Computed values

When the saddle-point configuration for an inward H hop at the Si-terminated ZrSi2(021) surface (axes c < a < b, the most weakly bound atom of an adsorbed layer of 9.8 H atoms/nm² (6 per cell), with the others left on the surface, between its most stable site up to 2.58 Å deep and that 2.58 to 5.16 Å deep) is calculated with rev-vdW-DF2, the height of H above the clean surface's top atoms is -3.39 Å, the distance from H to the nearest Si is 1.67 Å, the distance from H to the nearest Zr is 2.01 Å, the distance from H to the nearest other H of the layer is 4.67 Å and the Bader charge of H is -0.53 e.

When the transition state for H diffusion into Ti(0001) (H coverage 1.9 atoms/nm², between the most stable subsurface sites at depths of up to 2.15 Å and 2.15–4.3 Å) is calculated with rev-vdW-DF2 (remark: magnetic, but relaxed without spin), the height of H above the clean surface's top atoms is -1.08 Å, the distance from H to the nearest Ti is 1.82 Å and the Bader charge of H is -0.75 e.